Computed values

| Formula | Symmetry | Case | Theory | Result |
|---|---|---|---|---|
| CuTa₂S₄ | R3m, no. 160 | - | DFT-r2SCAN | mean atomic volume 18.0 A^3/atom |
| TlGeCl₃ | P6₃, no. 173 | - | DFT-r2SCAN | net magnetization 0.00 μ_B/atom |
| Cs₃FeCl₅ | P2₁/m, no. 11 | - | r²SCAN+U+rVV10 | volumetric mass density 3.81 g/cm³; formation energy ΔE_cp relative to the most competing phases 29 meV atom⁻¹ |
| Mn₃NiPd₂ | P4/mmm, no. 123 | - | DFT-PBE | net magnetization 0.00 μ_B/atom |
| PbSiO₃ | Pna2₁, no. 33 | - | DFT-PBE | net magnetization 0.00 μ_B/atom |
| LaScAs | I4/mmm, no. 139 | - | r²SCAN+rVV10 | volumetric mass density 5.76 g/cm³; cohesive energy E_c 5.03 eV per atom |
| TlYSe₂ | R3̄m, no. 166 | - | HSEsol | mean atomic volume 28.0 A^3/atom |
| ordered SnPSe₀.₅S₂.₅ | Pc, no. 7 | - | DFT-r2SCAN | volumetric mass density 3.55 g/cm³; formation energy ΔE_cp relative to the most competing phases 6 meV atom⁻¹; cohesive energy E_c 3.45 eV per atom |
| BeMnCl₄ | Cmcm, no. 63 | - | r²SCAN+U+rVV10 | max. atomic moment 4.46 Bohr magnetons; μ_0M_s 0.00 T; FM stabilisation energy against the most favourable competing order -2 meV per magnetic atom |
| Hf₂OSeS₂ | Pmm2, no. 25 | - | DFT-HSE06 | computed smallest direct band-gap energy E_g,dir 1.64 eV |
| Ni₂PdBr₆ | P3̄1m, no. 162 | - | DFT-HSE06 | HSE06 band gap 2.14 eV |
| KLiS | P2₁3, no. 198 | - | DFT-r2SCAN | formation enthalpy -1.36 eV per atom |
| Rb2CoMnO4 | I-4 | - | DFT-r2SCAN | mean atomic volume 16.0 A^3/atom |
| LuTlH₃ | Pm3̄m, no. 221 | - | DFT-r2SCAN | volumetric mass density 9.35 g/cm³; cohesive energy E_c 2.06 eV per atom; density of states at the Fermi energy 0.427 per eV per atom |
| Fe₃CrO₆ | Cmc2₁, no. 36 | - | r²SCAN+U | max. atomic moment 3.86 Bohr magnetons; μ_0M_s 0.22 T; FM stabilisation energy against the most favourable competing order -166.1 meV per magnetic atom |
| Be₃SiO₅ | Cmc2₁, no. 36 | - | DFT-r2SCAN | formation enthalpy -2.97 eV per atom |
| KNaSnTe₅ | I4/mcm, no. 140 | - | DFT-r2SCAN | mean atomic volume 34.5 A^3/atom |
| CsCdSb | P-6m2 | temperature: 300 | Boltzmann equation in PET-MAD, on a structure that the potential relaxed and DFT didn't | mean phonon thermal conductivity κ_ph at 300 K from the Peierls-Boltzmann equation with a learned interatomic potential 2.08 W/(m·K); largest principal value of the lattice thermal conductivity tensor at 300 K (machine learning interatomic potential, phonon BTE) 2.55 W/(m·K); lattice thermal conductivity along the least conductive direction at 300 K (BTE, machine-learned potential) 1.13 W/(m·K); ratio of κ_L along the most conductive direction to that along the least conductive at 300 K (Boltzmann transport, ML interatomic potential) 2.27; Tr(κ_L)/3 of the isotope-pure crystal at 300 K from the phonon Boltzmann equation with an ML interatomic potential 2.09 W/(m·K); avg. phonon linewidth/frequency (300 K, BTE, ML potential) 1.7 % |
| SiI₃F₅ | Cm, no. 8 | - | r²SCAN+D4 | formation enthalpy -2.03 eV per atom |
| SrCdSb₂ | Pnma, no. 62 | - | DFT-r2SCAN | net magnetization 0.00 μ_B/atom |
| Rb₂NaMnF₆ | I4/mmm, no. 139 | - | r²SCAN+U | computed band gap E_g 1.67 eV |
| Rb₆C₃₆ClF₅ | Pm, no. 6 | nonmagnetic calculation | r²SCAN+rVV10 | formation enthalpy -0.68 eV per atom |
| LaNi₂B₂ | I4/mmm, no. 139 | - | DFT-PBE | bulk modulus 116 GPa |
| YTiSi | P4/nmm, no. 129 | - | r²SCAN+D4 | net magnetization 0.15 μ_B/atom |
| Rb₃Au₃Sb₂ | R3̄m, no. 166 | - | r²SCAN+rVV10 | shear modulus μ 10 GPa; tensile modulus 25 GPa |
| TiAuGa | F-43m | - | r²SCANh | formation enthalpy -0.49 eV per atom |
| SrTaO₂N | Cc, no. 9 | - | DFT-HSE06 | mean atomic volume 13.1 A^3/atom |
| SrCd(O₂)₂ | I4₁/a, no. 88 | - | DFT-HSE06 | computed band gap E_g 3.69 eV |
| SnV₃N₃ | R3̄c, no. 167 | - | DFT-r2SCAN | mean atomic volume 11.4 A^3/atom |
| ordered GeSe₀.₅S₀.₅ | R3m, no. 160 | - | r²SCAN+rVV10 | formation enthalpy -0.25 eV per atom |
| LaZnSn | P63/mmc | - | DFT-r2SCAN | mean atomic volume 26.3 A^3/atom |
| YCo₂S | P4mm, no. 99 | nonmagnetic calculation | DFT-r2SCAN | volumetric mass density 6.54 g/cm³; cohesive energy E_c 4.68 eV per atom; density of states at the Fermi energy 0.419 per eV per atom |